Cs2KAlAs2 in Pccm was studied in r²SCAN+rVV10, where its enthalpy of formation equals -0.71 eV per atom.
Within optB86b-vdW, Si4HBr in P2/m is found to have a theoretical density of 2.44 g/cc and a ΔE vs. competing phases of 36 meV/atom.